DFT results

Compound; Space group; System; Method; sum of O atomic spin populations [electrons]; sum of Si atomic spin populations [electrons]; sum of Zn atomic spin populations [electrons]
α-quartz SiO2; P3221; Zn on Si's site, charge -1, spin 1/2, about C2 symmetry; HSE; 0.84; 0.00; 0.15